DFT results

## CaCu<sub>2</sub>Ge<sub>2</sub> (calcium copper germanide) (No. 139), r2SCAN structure
LAK + Boltzmann transport with a constant mean free path results
remark: the same calculation in r2SCAN missed its lab check
apparent carrier density from the size of the mean Hall coefficient at 295 K: 5.95 ×10²² cm⁻³
Hall mobility at 295 K per nm of mean free path: 0.834 cm²/(V s)

## ZrO<sub>2</sub> in the tetragonal P42/nmc structure with Gd replacing 12.5% of the cations, charge-balanced by vacancies on 3.12% of the O sites, clamped to the polar phase's (111) plane at -2% biaxial strain, in its own lowest orientation, one quasi-random Zr28Gd4O62 cell
LDA results
remark: not checked against measurements
shortest edge of the pseudocubic cell: 5.067 Å
middle edge of the pseudocubic cell: 5.079 Å
longest edge of the pseudocubic cell: 5.087 Å

## WCoB (tungsten cobalt boride) (No. 62), r2SCAN structure, axes b < a < c
HSE06 + Boltzmann transport with a constant mean free path results
remark: not checked against measurements
transverse orbital magnetoresistance Δρ/ρ (averaged over three axes, with field times mean free path at 100 T nm): 1.2 %
transverse orbital magnetoresistance Δρ/ρ (averaged over three axes, with field times mean free path at 1000 T nm): 38 %
longitudinal orbital magnetoresistance Δρ/ρ (averaged over three axes, with field times mean free path at 100 T nm): 0.33 %
longitudinal orbital magnetoresistance Δρ/ρ (averaged over three axes, with field times mean free path at 1000 T nm): 7.7 %

## rutile TiO2 with 1 In for Ti and 1 interstitial H in 8 formula units, lowest arrangement found, stress-free, space group P1, the ideal rutile cell's axes a ≤ b
PBEsol on r²SCAN+rVV10 geometries results
remark: this method missed its lab check
optical permittivity along a: 6.51
optical permittivity along b: 6.51
optical permittivity along c: 7.38

## a-In–Ga–Zn–O with cation ratio In:Ga:Zn = 3:1:2, Zn atom (bonded to 4 O at 1.94 to 2.00 Å) (the lower in coupling of 2 such), defect-free, quenched sample 2
r²SCAN with semicore states results
remark: such values missed their lab check; a learned potential made the glass
quadrupole coupling C_Q of ⁶⁷Zn: 6.6 MHz

## face-centered cubic Rh, Ge–vacancy pair moving on the Rh sublattice, path: the lowest for long-range travel
RPBE results
migration barrier: 1.38 eV

## the reaction CH2OH* → HCHO* + H* on Pt(111)
RPBE//rev-vdW-DF2 results
activation barrier from the adsorbed reactant: 0.97 eV

## a-In–Ga–Zn–O with cation ratio In:Ga:Zn = 10:1:1, Ga atom (bonded to 4 O at 1.80 to 1.88 Å) (the lower in coupling of 2 such), defect-free, quenched sample 4
r²SCAN results
remark: such values missed their lab check; a learned potential made the glass
quadrupole coupling C_Q of ⁷¹Ga: -13.9 MHz
field-gradient asymmetry η: 0.83

## asymmetric 48.9° grain boundary (1 -4 0)/(-10 -2 7) (Σ51) in bcc Ta
r²SCAN results
remark: a lower structure may exist; may depend on the cell's size
radius of the largest interstitial hole, to the nearest nucleus: 2.16 Å

## VO(NH<sub>2</sub>)<sub>3</sub> → VO(NH<sub>2</sub>)<sub>2</sub> + NH<sub>2</sub> (gas phase)
ωB97M-V//ωB97X-D3(BJ) results
remark: not checked against measurements; unsure, as CCSD(T) disagrees
bond dissociation energy at 0 K: 2.92 eV

## gas-phase dissociative ionization e⁻ + n-C3F7OCH3 → CF3CF2CF2OCH2⁺ + H + 2 e⁻, parent molecule: heptafluoropropyl methyl ether
B2GP-PLYP-D3(BJ)//ωB97X-D3(BJ) results
remark: this method's mean absolute error is over its lab check's limit
thermochemical threshold energy at 0 K: 12.24 eV

## AlCl3 adsorbed on the clean Ni(100) surface, not dissociated, surface concentration 1.04E14 cm-2
r²SCAN+rVV10 results
remark: this method missed its lab check; counts from the monomer, though the vapour can be largely dimers; at best metastable, as a reacted form is lower in r2SCAN+rVV10
adsorption energy (negative if bound): -2.68 eV

## aqueous half-reaction [Pt(OH)3(H2O)3]⁺ + 2 H⁺ + 2 e⁻ ⇌ [Pt(OH)(H2O)3]⁺ + 2 H2O
DLPNO-CCSD(T)/CBS//B3LYP-D4 plus ωB97M-V/SMD solvation with no outer waters results
remark: the same calculation in ωB97M-V/SMD missed its lab check; the method's mean absolute error on like measurements is 0.29 V
standard reduction potential vs SHE: 1.05 V

## K<sub>2</sub>Cu<sub>5</sub>Te<sub>5</sub> (potassium copper telluride) (No. 63), r2SCAN structure, axes a < b < c
HSE06 + Boltzmann transport with a constant mean free path results
remark: the same calculation in r2SCAN missed its lab check; without dispersion, so weakly bound layers or chains may lie too far apart; a component's sign depends on the scattering that is assumed; may not be converged; so anisotropic that a polycrystal's value can lie far from the mean; numerically unsure, as it hardly conducts in one direction
ordinary weak-field Hall coefficient at 295 K (negative if electron-like) (field along a): 33.5 ×10⁻¹⁰ m³/C
ordinary weak-field Hall coefficient at 295 K (negative if electron-like) (field along b): 27.5 ×10⁻¹⁰ m³/C
ordinary weak-field Hall coefficient at 295 K (negative if electron-like) (field along c): -0.155 ×10⁻¹⁰ m³/C
ordinary weak-field Hall coefficient at 295 K (negative if electron-like) (averaged over directions): 20.3 ×10⁻¹⁰ m³/C

## a-SiO<sub>2</sub> with a surface OH coverage of 4.1 per nm², MoF6 adsorbed on a full inhibitor layer of ethanol (bound by EtOH + OH* → C2H5O* + H2O; 3.4 per nm²), less one molecule per cell,, 1.45 nm² cell, gas at 10 Pa
transition-state theory on optB88-vdW//r²SCAN+rVV10 results
remark: not checked against measurements; one patch of a glass that a learned potential made; the slab has a lower form; with estimated vibrations
log10 of the equilibrium fractional coverage by the intact molecule, ignoring reactions (400 °C): -9.0

## amorphous In-Ga-Zn oxide (In:Ga:Zn = 1:1:2), In atom (neighbours O at 2.07, 2.14, 2.18, 2.22, 2.31 and 2.32 Å; nearest metal Zn at 2.99 Å; 4.77 Å from the defect) at an O vacancy holding one H (charge 0; as H on metal; the missing O was bonded to 2 In and 2 Zn; nearest metals In at 1.9 Å, Zn at 2.0 Å, Zn at 2.2 Å, In at 2.7 Å and Zn at 3.5 Å)
HSE06 on r²SCAN geometries results
remark: not checked against measurements; a learned potential made the glass; this method's Ga and In couplings were 30 to 70% too small in two measured radicals; the isotropic part lacks core polarization; this form is never the stable one in HSE06
isotropic ¹¹⁵In hyperfine coupling: 53.1 MHz
principal ¹¹⁵In hyperfine value (smallest in size): 52.4 MHz
principal ¹¹⁵In hyperfine value (middle in size): 52.5 MHz
principal ¹¹⁵In hyperfine value (largest in size): 54.2 MHz

## free pair of neutral silver and lanthanum atoms, lowest electronic state found, head-on collision, by centre-of-mass energy
scalar-relativistic PBE0 results
remark: not checked against measurements
distance of closest approach (at 1 eV): 2.142 Å
distance of closest approach (at 3 eV): 1.994 Å
distance of closest approach (at 10 eV): 1.748 Å
distance of closest approach (at 30 eV): 1.495 Å
distance of closest approach (at 100 eV): 1.216 Å
distance of closest approach (at 300 eV): 0.980 Å

## CoSi<sub>2</sub>(001)/Pca2_1-Hf<sub>0.5</sub>Zr<sub>0.5</sub>O<sub>2</sub>(001)/CoSi<sub>2</sub>(001) junction in short circuit with Co termination of both electrodes, 8 cation planes thick, ordered alloy, fluorite-type CoSi2 strained to fit the film, abrupt single-domain model, polarization counted from cubic fluorite, polarized from bottom to top, with one O vacancy in the outermost layer at the bottom interface, one per 53 Å², neutral cell, planes counted from the interface that the polarization points away from
r²SCAN+rVV10 results
remark: not checked against measurements; the electrode is strained by up to 5.1%
density of states at the Fermi level in cation plane 7: 0.0071 per eV per cation
density of states at the Fermi level in cation plane 8: 0.12 per eV per cation

## TiCl4 adsorbed on fluorinated α-Al2O3(1-102), with 8.2 terminal F and 8.2 bridging F per nm², coverage 0.82 per nm², intact
r²SCAN+rVV10 results
remark: not checked against measurements; the surface is metastable, as it has a lower form; at best metastable, as a reacted form is lower in r2SCAN+rVV10; a bond of the surface opens
adsorption energy (negative if bound): -1.68 eV

## a-In–Ga–Zn–O with cation ratio In:Ga:Zn = 5:1:6, O atom (bonded to 1 In, 1 Ga and 2 Zn; 2.64 Å from the defect) at an O vacancy holding one H (charge -1; as H on metal; the missing O was bonded to 1 In, 1 Ga and 2 Zn; nearest metals Zn at 1.9 Å, Ga at 1.9 Å, In at 2.2 Å, Zn at 2.3 Å and Zn at 3.4 Å)
HSE06 on r²SCAN geometries results
remark: such values missed their lab check; a learned potential made the glass; it may ionize in a larger cell; metals trap two of the electrons, and in HSE06 such forms are almost never as stable as charge +1
quadrupole coupling C_Q of ¹⁷O: -2.81 MHz

## elementary step CH<sub>2</sub>CCHCH* + * → C<sub>2</sub>H<sub>2</sub>* + CH<sub>2</sub>C* on Ir(111)
RPBE//rev-vdW-DF2 results
remark: not checked against measurements
reaction energy (each species adsorbed separately): -0.33 eV

## monoclinic HfO2 (P21/c), interstitial Ti, charge +3, spin 1/2, about C1 symmetry, nucleus: Ti with 6 O at 1.89 to 2.67 Å and 2 Hf at 2.57 to 2.69 Å, part of the defect and with the most spin
HSE06 results
net spin on the atom (in its Voronoi cell): 0.747 electrons
net s spin on the atom (in its PAW sphere): 0.010 electrons
net p spin on the atom (in its PAW sphere): 0.008 electrons
net d spin on the atom (in its PAW sphere): 0.718 electrons

## gas-phase dissociative ionization e⁻ + BF3(NHMe2) → BF3⁺ + HNMe2 + 2 e⁻
r²SCAN-D4//ωB97X-D3(BJ) results
remark: not checked against measurements
thermochemical threshold energy at 0 K: 16.02 eV

## unimolecular decomposition of SiBrI(g) to SiI(g) and Br(g)
B2GP-PLYP-D3(BJ)//ωB97X-D3(BJ) results
remark: not checked against measurements
bond dissociation energy at 0 K: 3.57 eV